DFT results

a-SiO2 with a surface OH coverage of 4.1 per nm², reaction O-[C6H15Si]* + Ru(EtCp)2 → O-Ru(EtCp)* + [C6H15Si]EtCp (Ru(EtCp)2 = bis(ethylcyclopentadienyl)ruthenium) at a full inhibitor layer of butyl(dimethylamino)dimethylsilane (bound by SiMe2(nBu)(NMe2) + H* → SiC6H15* + C2H7N; 2.1 per nm²), at a gas pressure of 10 Pa, in a 1.45 nm² simulation cell
functional: transition-state theory on HSE06-D3(BJ)//r2SCAN+rVV10
remark: not checked against measurements; from a constrained structure, not a true saddle; one patch of a glass that a learned potential made; the final products' energy is unknown; the slab has a lower form; with estimated vibrations
log10 of the net rate per site in s⁻¹, ignoring competing reactions (150 °C): -49.7
log10 of the net rate per site in s⁻¹, ignoring competing reactions (250 °C): -40.8
log10 of the net rate per site in s⁻¹, ignoring competing reactions (350 °C): -34.8

MgCl2(10-14), reaction Mg* + 2 Cl* + 2 CO(g) → Mg vacancy + MgCl2(CO)2(g) at a top Mg atom (originally bonded to 5 Cl), 1.56 nm² cell
functional: RPBE//r2SCAN+rVV10
remark: not checked against measurements
overall reaction energy per atom removed: 1.40 eV

AlI3 adsorbed on Al/Sc-terminated Al3Sc(111)
functional: detailed balance with unit sticking on rev-vdW-DF2
remark: this method missed its lab check on binding energies
log10 of the desorption rate constant in s⁻¹ (200 °C): -9.4
log10 of the desorption rate constant in s⁻¹ (300 °C): -4.9
log10 of the desorption rate constant in s⁻¹ (400 °C): -1.7

amorphous Ga-Zn oxide (Ga:Zn = 1:5), Zn atom (bonded to 4 O; 3.90 Å from the defect) at an O vacancy holding one H (charge -1; as H on metal; the missing O was bonded to 4 Zn; nearest metals Zn at 1.7 Å, Zn at 2.1 Å, Zn at 2.2 Å, Zn at 2.7 Å and Ga at 3.1 Å)
functional: HSE06 on r2SCAN geometries
remark: such values missed their lab check; a learned potential made the glass; it may ionize in a larger cell; metals trap two of the electrons, and in HSE06 such forms are almost never as stable as charge +1
quadrupole coupling C_Q of ⁶⁷Zn: -15.5 MHz

amorphous oxide of indium, gallium and zinc, metal atomic ratio 5:1:6
functional: DD-PBE0
remark: a learned potential made the glass
electronic dielectric constant: 3.90

amorphous In-Ga-Zn oxide (In:Ga:Zn = 2:1:1), In atom (bonded to 6 O; 2.46 Å from the defect) at an O vacancy (charge +2; the missing O was bonded to 3 In; nearest metals In at 2.2 Å, In at 2.5 Å, Ga at 2.7 Å, Zn at 2.7 Å and Zn at 2.8 Å)
functional: HSE06 on r2SCAN geometries
remark: such values missed their lab check, which had only other elements; a learned potential made the glass; includes a lasting rearrangement of the glass
quadrupole coupling C_Q of ¹¹⁵In: 224 MHz

Sr-site co-substituted SrTiO3 perovskite (1 La + 1 Li, 4-f.u. cell), lowest-energy configuration found, relaxed to zero stress, space group Cm
functional: GGA-PBEsol
remark: not checked against measurements
lowest zone-center optical phonon (20-atom cell, no LO-TO splitting): 60 cm-1
highest zone-center optical phonon (20-atom cell, no LO-TO splitting): 822 cm-1

near-interfacial H_i defect in a heterostructure of HfO2/SiO2 on Si0.75Ge0.25(001) epitaxially strained to Si, 1.6 Å into the amorphous SiO2 from interface 4, the lower (001) face of Si0.75Ge0.25 against SiO2, bonded to 1 O at charge +1, bonded to 1 Si at charge -1
functional: HSE
remark: one site in one model; the H stays a proton, with its electrons on the stack's own atoms; this method missed its lab check
isotropic Si-29 hyperfine coupling of the atom with the most spin (charge state 0): -457.4 MHz

(111)-oriented bixbyite In2O3 with a hydroxylated surface (bridging OH: 3.4 nm⁻²), band of the O-H stretch of weakly hydrogen-bonded OH bonded to three In (the lower in wavenumber of 2 such; one mode per cell) at the reacting site after the step O-H* + HfCl4 → O-HfCl3* + HCl, in-plane cell area of 1.8 nm²
functional: rev-vdW-DF2
remark: such values missed their lab check in r2SCAN+rVV10; noisy force constants; the product may have lower forms
harmonic wavenumber: 3395 cm-1

InAl7N8 (Cm), H on N's site, an ordered alloy, on the 4b site with 3 Al + 1 In neighbours at a mean 1.92 Å
functional: DD-RSH-CAM
remark: a further charge may be stable
highest stable charge: 2 e
lowest stable charge: -1 e

Zn-Zr co-doped h-BN-like GaN (12.5% Zn, 12.5% Zr of cation sites), constrained to be planar, fully relaxed, single Ga36Zn6Zr6N48 SQS
functional: r²SCAN
remark: not checked against measurements
lattice constant a: 3.369 Å
lattice constant c: 4.764 Å

bare amorphous InGaZnO4 substrate, surface O atom (bonded to Ga, and to Zr of the adsorbate; 0.3 Å above the adsorbate-free surface's top heavy atom) beside reacted ZrCp(NMe2)3 (split into C9H17N2Zr (on O and Zn) and C2H6N (on Ga)), coverage = 0.86/nm2
functional: r2SCAN ΔSCF on r2SCAN+rVV10 geometries
remark: its lab check passed, but had no case like this; one small patch, and a learned potential made the glass; other products may be lower
core-level O 1s binding energy (from the vacuum level of the adsorbate-free surface, calibrated to one measured line): 536.44 eV
core-level O 1s binding-energy shift (relative to the substrate's own line): 0.40 eV
initial-state part of the O 1s shift (relative to the substrate's own line): 0.32 eV
final-state (screening) part of the O 1s shift (relative to the substrate's own line): 0.08 eV

gaseous SnMeF, name: fluoro(methyl)tin
functional: ωB97M-V//ωB97X-D3(BJ)
change in the cation's energy on relaxing from the neutral's geometry: -0.25 eV
change in the anion's energy on relaxing from the neutral's geometry: -0.10 eV

Mo2IrB2 (Pnnm), at the r2SCAN equilibrium geometry, lattice constants ordered c < a < b
functional: LAK
ballistic conductance per area (across the (001) plane): 0.473 ×10¹⁵ S/m²
ballistic conductance per area (across the (100) plane): 0.423 ×10¹⁵ S/m²
ballistic conductance per area (across the (010) plane): 0.574 ×10¹⁵ S/m²
ballistic conductance per area (across the (110) plane): 0.513 ×10¹⁵ S/m²
ballistic conductance per area (across the (101) plane): 0.465 ×10¹⁵ S/m²
ballistic conductance per area (across the (011) plane): 0.492 ×10¹⁵ S/m²

hydroxyl-covered monoclinic ZrO2(-111) with a bridging OH density of 4.5 × 10¹⁴ cm⁻², surface O atom (bonded to 2 H and Zr; donating an H bond to O; 0.9 Å above the adsorbate-free surface's top heavy atom) beside reacted acetic acid (split into C2H3O2 (on Zr) and H (on O)), coverage = 0.75/nm2
functional: r2SCAN on r2SCAN+rVV10 geometries
remark: other products may be lower
Bader charge of O (ground state): -1.33 e
Bader charge of O (with the core hole, counting its charge): -1.00 e

sphalerite-structure Al0.75Sc0.25N:In (4.17 at.% of cations), fully relaxed, single Al34Sc12In2N48 SQS
functional: HSE06 on r2SCAN+rVV10 geometries
remark: not checked against measurements
energy relative to the wurtzite phase: 101.1 meV per formula unit